In experiments on unstrained SnO2 (P42/mnm), the density is 7 g/cm³ (288 to 298 K). In experiments on unstrained SnO2 (cassiterite, P42/mnm), a = 4.738, c = 3.187 Å. When rutile SnO2 (space group P42/mnm) (-1% biaxial strain in the (001) plane) is calculated with PBE, the cell length a is 4.784 angstrom, the unit-cell parameter c is 3.265 angstrom, the ρ is 6.697 g/cm^3, the mean distance to the closest neighbouring atom is 2.074 angstrom, the shortest bond length from Sn to its first coordination sphere is 2.074 angstrom and the longest Sn bond length in the first coordination shell is 2.093 angstrom.

When Ti₂VS₄Se₂ (space group P3m1, No. 156) is calculated with PBE+D3(BJ), the cell length a is 3.347 angstrom, the unit-cell parameter c is 16.95 angstrom, the ρ is 4.371 g/cm^3, the mean distance to the closest neighbouring atom is 2.416 angstrom, the shortest bond length from V to its first coordination sphere is 2.375 angstrom and the longest V bond length in the first coordination shell is 2.377 angstrom.